Simulation summary

Within rev-vdW-DF2, an ordered monolayer of the phosphonic acid C8H19O3P (R-PO(OH)2 → RPO3H* + ½ H2, R = octyl) on bare Cu(110) (3.19 molecules per nm², 2 per cell) is found to have a number of gauche bonds in the tails of 0 per cell, a mean number of bonds to the surface of 3 per molecule and a mean bond length from the molecule's O to the surface's Cu of 2.07 Å.